Computed values

At the PBEsol level, ordered Sc0.4Ga0.2Al0.4N (space group R-3m) shows a static dielectric constant κ of 38.4. According to PBEsol, ordered Cd0.125Zn0.875S0.625Se0.375 (space group P3m1) (remark: doubtful) has a static dielectric constant κ of 9.7. Experiment gives unstrained KN3 (I4/mcm) a static permittivity of 6.9. According to r²SCAN+D3(BJ)-ATM, potassium azide (space group R-3m) (sheared by +2.25% between the [1-100] and [11-20] axes) has a static dielectric constant κ of 4.1. According to r²SCAN+D3(BJ)-ATM, thortveitite-type scandium disilicate (+3% equibiaxial strain in (100), other strain components zero) has a static dielectric constant κ of 10.9. At the PBEsol level, ordered Al0.5Ga0.5P0.5As0.25Sb0.25 (space group Pmm2) (remark: doubtful) shows a static dielectric constant κ of 13.4. At the PBEsol level, Al2Ga2N7Sc3 (space group R-3m) (remark: doubtful) shows a static dielectric constant κ of 46.6. According to r2SCAN, Br6CsLaNa2 (space group R3) has a static dielectric constant κ of 6.4. Experiment gives SiC (P63mc) a static permittivity of 9.7 (6H, 298 K). According to r²SCAN+D3(BJ), 6H-silicon carbide (space group P6_3mc) has a static dielectric constant κ of 9.9. At the PBEsol level, ordered BaSe0.75Te0.25 (space group I4/mmm) (+0.5% axial strain in the [110] direction) shows a static dielectric constant κ of 14.6. At the PBEsol level, ordered Mg0.5Zn0.5S0.25Te0.75 (space group Pmm2) (remark: doubtful) shows a static dielectric constant κ of 9.8. At the r2SCAN level, F6SrZn2 (space group P-31m) (-1% axial strain in the [1-100] direction) shows a static dielectric constant κ of 7.4. According to PBEsol, InO8P2Y (space group I-4m2) has a static dielectric constant κ of 9.5. According to PBEsol, NbRuAs (space group F-43m) has a static dielectric constant κ of 36.1. According to r2SCAN, AgAl2LiSe4 (space group I-42m) (sheared by +3.6% between the [110] and [001] axes) has a static dielectric constant κ of 7.7. At the PBEsol level, RbMg2BO3Br2 (space group R32) shows a static dielectric constant κ of 4.4. At the r2SCAN level, MgZn3SSe3 (space group Pmm2) shows a static dielectric constant κ of 8.6.